First-principles data

[the study of doping limits (r²SCAN, against HSE06's band edges)] Cd3TeO6 (space group R-3): p-type dopability limit above the valence band edge = 0.86 eV, n-type doping limit (E_CBM − EF) = -1.27 eV
[the study of doping limits (r²SCAN, against HSE06's band edges)] In4AlAs5 (space group I-4): p-type dopability limit above the valence band edge = -0.39 eV, n-type doping limit (E_CBM − EF) = -0.99 eV
[the study of doping limits (r²SCAN, against HSE06's band edges)] MgHgO2 (space group P63/mmc): p-type dopability limit above the valence band edge = -0.04 eV, n-type doping limit (E_CBM − EF) = -0.53 eV
[the study of doping limits (r²SCAN+rVV10, against HSE06's band edges)] NaCl-type calcium selenide: p-type dopability limit above the valence band edge = -0.64 eV, n-type doping limit (E_CBM − EF) = -1.29 eV
[the study of doping limits (r²SCAN, against HSE06's band edges)] ordered inverse spinel magnesium indium oxide (space group P4122): p-type dopability limit above the valence band edge = 2.01 eV, n-type doping limit (E_CBM − EF) = -0.76 eV
[the study of doping limits (r²SCAN, against HSE06's band edges)] Si4P2S5 (space group P42/mcm): p-type dopability limit above the valence band edge = 1.02 eV
[the study of doping limits (r²SCAN, against HSE06's band edges)] GeSi9 (space group R3m): p-type dopability limit above the valence band edge = -1.42 eV, n-type doping limit (E_CBM − EF) = -1.14 eV
[the study of doping limits (r²SCAN, against HSE06's band edges)] barium zincate (BaZnO2) (space group P3121): p-type dopability limit above the valence band edge = 0.45 eV
[the study of doping limits (r²SCAN, against HSE06's band edges)] Ca2La2NiO7 (space group C2): p-type dopability limit above the valence band edge = 1.34 eV, n-type doping limit (E_CBM − EF) = 0.93 eV, lower of the two doping limits, each measured into the gap from its band edge = 0.93 eV
[the study of doping limits (r²SCAN+rVV10, against HSE06's band edges)] SnGe6Si (space group I-4): p-type dopability limit above the valence band edge = -1.51 eV, n-type doping limit (E_CBM − EF) = -0.43 eV
[the study of doping limits (r²SCAN+rVV10, against HSE06's band edges)] KLi2Sb (space group Fm-3m): p-type dopability limit above the valence band edge = -0.64 eV, n-type doping limit (E_CBM − EF) = 1.40 eV
[the study of doping limits (r²SCAN, against HSE06's band edges)] In2Ga4O9 (space group P63/mcm): p-type dopability limit above the valence band edge = 1.37 eV, n-type doping limit (E_CBM − EF) = -1.27 eV
[the study of doping limits (r²SCAN, against HSE06's band edges)] Cd2SnGeN4 (space group I-4): p-type dopability limit above the valence band edge = 1.48 eV, n-type doping limit (E_CBM − EF) = -1.91 eV
[the study of doping limits (r²SCAN, against HSE06's band edges)] BaIn2O4 (space group Pnma): p-type dopability limit above the valence band edge = 1.01 eV, n-type doping limit (E_CBM − EF) = -0.26 eV
[the study of doping limits (r²SCAN, against HSE06's band edges)] ZnGa2TeS3 (space group P1): p-type dopability limit above the valence band edge = 0.84 eV, n-type doping limit (E_CBM − EF) = 0.84 eV, lower of the two doping limits, each measured into the gap from its band edge = 0.84 eV
[the study of doping limits (r²SCAN+rVV10, against HSE06's band edges)] B2AsP (space group P3m1): p-type dopability limit above the valence band edge = -1.42 eV, n-type doping limit (E_CBM − EF) = -0.10 eV
[the study of doping limits (r²SCAN+rVV10, against HSE06's band edges)] half-Heusler ZrNiGe (space group F-43m): p-type dopability limit above the valence band edge = -0.35 eV, n-type doping limit (E_CBM − EF) = -1.03 eV
[the study of doping limits (r²SCAN+rVV10, against HSE06's band edges)] PbSnO3 (space group R-3): p-type dopability limit above the valence band edge = 0.77 eV
[the study of doping limits (r²SCAN, against HSE06's band edges)] LiCuZnGeS4 (space group I-4): p-type dopability limit above the valence band edge = 0.72 eV, n-type doping limit (E_CBM − EF) = 0.92 eV, lower of the two doping limits, each measured into the gap from its band edge = 0.72 eV
[the study of doping limits (r²SCAN, against HSE06's band edges)] YIn7O12 (space group R3): p-type dopability limit above the valence band edge = 0.97 eV, n-type doping limit (E_CBM − EF) = -1.56 eV
[the study of doping limits (r²SCAN, against HSE06's band edges)] Al2Si34C35O (space group Pm): p-type dopability limit above the valence band edge = 0.75 eV, n-type doping limit (E_CBM − EF) = 1.12 eV, lower of the two doping limits, each measured into the gap from its band edge = 0.75 eV
[the study of doping limits (r²SCAN, against HSE06's band edges)] Sr4As2S (space group I-42d): p-type dopability limit above the valence band edge = 0.26 eV, n-type doping limit (E_CBM − EF) = 1.05 eV
[the study of doping limits (r²SCAN+rVV10, against HSE06's band edges)] LiZn2AlO4 (space group Pmn21): p-type dopability limit above the valence band edge = 1.54 eV, n-type doping limit (E_CBM − EF) = 0.27 eV
[the study of doping limits (r²SCAN+rVV10, against HSE06's band edges)] KNa2Sb (space group Fm-3m): p-type dopability limit above the valence band edge = -0.59 eV, n-type doping limit (E_CBM − EF) = 0.41 eV